Calculated properties

| crystal | symmetry | system | method | remark | distance from the Pb atom to its nearest neighbour, P (charge 0) [Å] | displacement of the Pb atom from the lattice site (charge 0) [Å] |
|---|---|---|---|---|---|---|
| ordered Ga0.25Al0.75P | P-43m | Pb(Al), an ordered alloy | r²SCAN | this charge state isn't settled | 2.64 | 0.01 |